DFT results

Ni3Cu3Ga2 in Pmmm, +3% biaxial strain in the (010) plane, other dimensions held by HSE06 → density of states within about 0.2 eV of the Fermi level 0.208 states/eV per atom